Calculated properties

Crystal  System  Theory  Remark  ΔE relative to P63mc (form 1) [meV atom⁻¹]
4H-zinc(II) sulfide  initial symmetry P63mc, configuration 2  PET-MAD-S 1.6 (machine-learned potential)  -  1.00
6H-silicon carbide  initial symmetry P63mc, configuration 2  GGA-PBE  doubtful: it includes the strain energy of another functional's geometry  0.06